RuCu4Al5 (space group Cm, No. 8), neutral v_Cu (next to 6 Al, 3 Cu and 1 Ru), simulation box of 30 atoms; r²SCAN; mean outward shift of the defect site's first shell of neighbours -0.043 Å; largest shift of a host atom 0.132 Å